Simulation summary

Crystal  System  Functional  Remark  Result
diffusion of subsurface O toward the Al-terminated NiAl(100) surface  1.5 O/nm², most stable site at 2.15–4.3 Å depth → most stable site at depth ≤ 2.15 Å  RPBE on rescaled rev-vdW-DF2 geometries  not checked against measurements  overall barrier (without zero-point energy) 0.08 eV
inward diffusive transport of F at the mixed Al–Co termination of CoAl(110)  the most weakly bound atom of an adsorbed layer of 10.3 F atoms/nm² (7 per cell), with the others left on the surface, from its most stable site on the surface to that 2.15 to 4.3 Å deep  RPBE on rescaled rev-vdW-DF2 geometries  not checked against measurements; magnetic, but relaxed without spin; metastable, as a structure with another adatom moved lies lower; the saddle leads to a state with another adatom moved  overall barrier (without zero-point energy) 4.01 eV
otherwise adsorbate-free GaSb(110) surface  reaction C2H5* → H* + C2H4(g) (β-hydride elimination; the group's β H atom goes to a surface Sb atom that is three or more bonds from its site) at two bonded surface atoms (Ga-C2H5 and bare Sb), 1.58 nm² surface cell  r2SCAN+rVV10  not checked against measurements; the path ends above the lowest product, and the step's own rise may be far lower  overall barrier (largest rise from any state to a later one, desorption included) 2.10 eV
HfF4(100) surface  ligand transfer F* + TiCl4 → Cl* + TiFCl3, which hands Cl to a top Hf atom (originally bonded to 6 F; already with 1 Cl in place of as many F), 1.52 nm² surface cell  ωB97M-V//r2SCAN+rVV10  r2SCAN+rVV10 missed its lab check on barriers; a lower path may exist; a more strongly bound state lies off this path; the barrier may be largely the molecule's release from another site  overall barrier (largest rise from any state to a later one, desorption included) 1.24 eV
inward diffusion of N at the stepped Ir(211) surface  the most weakly bound atom of an adsorbed layer of 5.5 N atoms/nm² (4 per cell), with the others left on the surface, from its most stable site on the surface to that up to 2.15 Å deep  rev-vdW-DF2  not checked against measurements; metastable, as a structure with two adatoms bonded lies lower  overall barrier (without zero-point energy) 2.06 eV; zero-point correction to the barrier -0.01 eV; rate prefactor (300 °C) 3.8e+12 s⁻¹
hydroxylated (111) surface of bixbyite-type In2O3, bearing 3.4 bridging OH groups per square nanometre  reaction O-H* + SnMe(NMe2)3 → O-SnMe(NMe2)2* + HNMe2 (first ligand exchange), 1.78 nm² surface cell  HSE06-D3(BJ)//r2SCAN+rVV10  r2SCAN+rVV10 missed its lab check on barriers; a barrierless path may exist; the path ends above the lowest product, and the step's own rise may be far lower; the saddle may be that of another motion  overall barrier (largest rise from any state to a later one, desorption included) 0.83 eV
amorphous-phase SiO2, θ(F) = 4.1 nm⁻²  etch step (*O)SiF3 + F(g) → *O• + SiF4(g) (F• breaking the last Si-O back bond, from the Si side; once the site has reacted with 2 HF), one Si at the site coordinated before the step to F at 1.56, 1.57 and 1.57 Å and O at 1.60 Å, 1.45 nm² simulation cell  HSE06-D3(BJ)//r2SCAN+rVV10 with a ωB97M-V cluster correction  r2SCAN+rVV10 missed its lab check on barriers; no saddle was found; one patch of a glass that a learned potential made; one site of one small amorphous model; semilocal DFT tends to lower or remove radicals' barriers; the surface is metastable, as it has a lower form  overall barrier (largest rise from any state to a later one, desorption included) 0.45 eV
H out-diffusion at the (111) face of ferromagnetic nickel  initial state: most stable site 2.15–4.3 Å deep, final state: most stable subsurface site down to 2.15 Å, moving atom: the most weakly adsorbed of 7 H per cell (14.7 nm⁻²), others remain adsorbed  r2SCAN+rVV10 on rescaled rev-vdW-DF2 geometries  not checked against measurements  overall barrier (without zero-point energy) 0.46 eV
near-surface H diffusion into the Sc-terminated ScSi(010) slab  c < a < b axes, H loading 10.3 atoms/nm² (6 per cell), one atom—the most weakly bound—going from its preferred surface site to its preferred site ≤ 2.15 Å deep, rest of the layer on the surface  r2SCAN+rVV10 on rescaled rev-vdW-DF2 geometries  not checked against measurements  overall barrier (without zero-point energy) 1.09 eV
beta-ZrF4 (100)  ligand transfer F* + Hhfac → hfac* + HF, which hands hfac to a top Zr atom (originally bonded to 6 F), 1.54 nm² surface cell  r2SCAN+rVV10  this method missed its lab check on barriers; a more strongly bound state lies off this path  overall barrier (largest rise from any state to a later one, desorption included) 0.81 eV
Si(100)-2×1 fully terminated by H–Si–Si–H dimers  reaction Si-H* + Al(acac)3 → Si-Al(acac)2* + Hacac (ligand exchange on a hydrogen-ended surface), 1.18 nm² supercell  r2SCAN+rVV10  not checked against measurements; crowded by its periodic images; includes a rearrangement after desorption  overall barrier (largest rise from any state to a later one, desorption included) 2.44 eV
clean IrO2(110)  etch step *Ir + *OH + HF(g) → *Ir-F + H2O(g) (HF turning OH into H2O; once the site has reacted with 1 HF), 1.20 nm² surface cell  rev-vdW-DF2//r2SCAN+rVV10  not checked against measurements; a better way to the gas may need less; a structure isn't fully relaxed; its electronic state is in doubt; other bonds change too; the saddle covers only part of the step  overall barrier (largest rise from any state to a later one, desorption included) 2.31 eV
hydroxylated m-HfO2(-111) (2.3 terminal OH nm⁻², 2.3 bridging OH nm⁻²)  reaction O-H* + Cu(dmap)2 → O-Cu(dmap)* + Hdmap (first ligand exchange; dmap = 1-dimethylamino-2-propoxo), 1.31 nm² surface cell  rev-vdW-DF2//r2SCAN+rVV10  r2SCAN+rVV10 missed its lab check on barriers; the path ends above the lowest product, and the step's own rise may be far lower  overall barrier (largest rise from any state to a later one, desorption included) 1.76 eV
LaF3(0001) surface  ligand transfer F* + Zn(CH3)2 → CH3* + ZnF(CH3), which hands CH3 to a top La atom (originally bonded to 9 F), 1.33 nm² surface cell  r2SCAN+rVV10  this method missed its lab check on barriers; a lower path may exist; the ligand ends on another atom  overall barrier (largest rise from any state to a later one, desorption included) 2.63 eV
outward diffusion of O at the TiN(100) surface  O coverage 1.4 nm⁻², lowest-energy subsurface site (depth ≤ 2.15 Å) → lowest-energy adsorption site  r2SCAN+rVV10 on rescaled rev-vdW-DF2 geometries  not checked against measurements; a host atom moved far off its site  overall barrier (without zero-point energy) 0.06 eV
LiF(100) surface  ligand transfer F* + Ga(CH3)3 → CH3* + GaF(CH3)2, which hands CH3 to a top Li atom (originally bonded to 5 F), 1.18 nm² surface cell  rev-vdW-DF2//r2SCAN+rVV10  r2SCAN+rVV10 missed its lab check on barriers; a higher saddle may lie on the way; no saddle was found; the ligand ends on another atom  overall barrier (largest rise from any state to a later one, desorption included) 2.77 eV
α-Al2O3(0001) slab with a fluorinated surface holding 15.3 F per nm²  ligand transfer F* + SnCl4 → Cl* + SnFCl3, which hands Cl to a top Al atom (originally bonded to 3 O and 3 F), 1.37 nm² surface cell  rev-vdW-DF2//r2SCAN+rVV10  r2SCAN+rVV10 missed its lab check on barriers; a lower path may exist; a surface atom is also pulled from its site; the product has a lower form  overall barrier (largest rise from any state to a later one, desorption included) 3.14 eV
hydroxylated m-ZrO2(001), OH_br density = 7.5 nm⁻² (br = bridging)  reaction O-H* + O-Hf(C5H5)(NMe2)2* → (O)2Hf(C5H5)(NMe2)* + HNMe2 (later ligand exchange; following O-H* + HfCp(NMe2)3 → O-Hf(C5H5)(NMe2)2* + HNMe2; the grafted Hf is bonded to two O and one OH of the surface), 1.07 nm² surface cell  r2SCAN+rVV10  this method missed its lab check on barriers; the path ends above the lowest product, and the step's own rise may be far lower  overall barrier (largest rise from any state to a later one, desorption included) 0.94 eV
Ta(110) with 3.3 F per nm² on its terrace  etch step *TaF3 + *F → TaF4(g) (the Ta is an adatom, and takes F from the terrace), 1.23 nm² cell  rev-vdW-DF2//r2SCAN+rVV10  not checked against measurements; a lower path may exist; its electronic state is in doubt; the open-shell product is less sure  overall barrier (largest rise from any state to a later one, desorption included) 3.34 eV
clean GaAs(110) surface  etch step (*As)2(*AsH)GaCl → the surface without it + GaCl(g) (GaCl leaving; once the site has reacted with 1 HCl), 1.35 nm² surface cell  rev-vdW-DF2//r2SCAN+rVV10  not checked against measurements; a spin crossing wasn't calculated; it's only for a move to another site; the saddle may be that of another motion  overall barrier (largest rise from any state to a later one, desorption included) 2.27 eV
fivefold-coordinated site on ScF3(100)  ligand transfer F* + SiCl4 → Cl* + SiFCl3, which hands Cl to a top Sc atom (originally bonded to 5 F), 1.62 nm² surface cell  RPBE//r2SCAN+rVV10  r2SCAN+rVV10 missed its lab check on barriers; a more strongly bound state lies off this path  overall barrier (largest rise from any state to a later one, desorption included) 0.96 eV
α-AlF3(01-12) at its sixfold site  ligand transfer F* + B(CH3)3 → CH3* + BF(CH3)2, which hands CH3 to a top Al atom (originally bonded to 6 F), 1.92 nm² cell  r2SCAN+rVV10  this method missed its lab check on barriers; a higher saddle may lie on the way; a more strongly bound state lies off this path; the saddle may be that of another motion  overall barrier (largest rise from any state to a later one, desorption included) 1.36 eV
diffusion of subsurface N toward the Al-terminated Al3Ti(110) surface  N coverage 1.4 nm⁻², lowest-energy subsurface site (depth ≤ 2.15 Å) → lowest-energy adsorption site  RPBE on rescaled rev-vdW-DF2 geometries  not checked against measurements  overall barrier (without zero-point energy) 0.94 eV
inward diffusion of F at the Si/Ti-terminated Ti5Si3(0001) surface  the most weakly bound atom of an adsorbed layer of 10.4 F atoms/nm² (5 per cell), with the others left on the surface, from its most stable site on the surface to that up to 2.15 Å deep  RPBE on rescaled rev-vdW-DF2 geometries  not checked against measurements; metastable, as a structure with one of the layer's atoms under the surface lies lower  overall barrier (without zero-point energy) 0.92 eV
inward diffusive transport of C at the mixed Si–Ti termination of TiSi(210)  axes b < c < a, 1.0 C atoms/nm², from its most stable site on the surface to that up to 2.15 Å deep  RPBE on rescaled rev-vdW-DF2 geometries  not checked against measurements  overall barrier (without zero-point energy) 0.54 eV
hydrogen in-diffusion at Ru(10-11)  H_ads → H_sub for the weakest-bound of 7 adatoms per cell (10.6 atoms nm⁻²), minimum-energy sites, subsurface site taken within the first 2.15 Å, coadsorbates staying on the surface  r2SCAN+rVV10 on rescaled rev-vdW-DF2 geometries  not checked against measurements; the saddle leads to a state with another adatom moved  overall barrier (without zero-point energy) 1.32 eV
amorphous HfOF2  ligand transfer F* + BCl3 → Cl* + BFCl2, which hands Cl to a top Hf atom (originally bonded to 6 F), 1.39 nm² cell  ωB97M-V//r2SCAN+rVV10  r2SCAN+rVV10 missed its lab check on barriers; a lower path may exist; a more strongly bound state lies off this path; one site of one small amorphous model; the barrier may be largely the molecule's release from another site  overall barrier (largest rise from any state to a later one, desorption included) 0.55 eV
CaF2(111) surface  ligand transfer F* + HBr → Br* + HF, which hands Br to a top Ca atom (originally bonded to 7 F), 1.52 nm² surface cell  ωB97M-V//r2SCAN+rVV10  r2SCAN+rVV10 missed its lab check on barriers; a barrierless path may exist; a higher saddle may lie on the way; a more strongly bound state lies off this path; the saddle covers only a later part of the step  overall barrier (largest rise from any state to a later one, desorption included) 0.33 eV
NiCl2(10-14) surface  ligand transfer Cl* + SiI(CH3)3 → I* + SiCl(CH3)3, which hands I to a top Ni atom (originally bonded to 5 Cl), 1.44 nm² surface cell  rev-vdW-DF2//r2SCAN+rVV10  r2SCAN+rVV10 missed its lab check on barriers; includes a rearrangement after desorption  overall barrier (largest rise from any state to a later one, desorption included) 0.96 eV
diffusion of subsurface O toward the Si-terminated ZrSi2(021) surface  axes c < a < b, weakest-bound atom of a 9.8 O atoms/nm² adlayer (6 per cell), others kept on the surface, from its most stable site 2.58–5.16 Å deep to its most stable site within 2.58 Å below the surface  rev-vdW-DF2  not checked against measurements  overall barrier (without zero-point energy) 1.04 eV; zero-point correction to the barrier -0.03 eV; rate prefactor (300 °C) 6.5e+12 s⁻¹
MgF2(110) surface  ligand transfer F* + SiHCl(CH3)2 → H* + SiFCl(CH3)2, which hands H to a top Mg atom (originally bonded to 5 F), 1.58 nm² surface cell  HSE06-D3(BJ)//r2SCAN+rVV10  r2SCAN+rVV10 missed its lab check on barriers; a lower path may exist; the barrier may be largely the molecule's release from another site; the ligand ends on another atom  overall barrier (largest rise from any state to a later one, desorption included) 2.00 eV
inward diffusion of N at the W(110) surface  the most weakly bound atom of an adsorbed layer of 10.5 N atoms/nm² (6 per cell), with the others left on the surface, from its most stable site up to 2.15 Å deep to that 2.15 to 4.3 Å deep  rev-vdW-DF2  not checked against measurements  overall barrier (without zero-point energy) 2.09 eV; zero-point correction to the barrier -0.02 eV; rate prefactor (300 °C) 7.3e+12 s⁻¹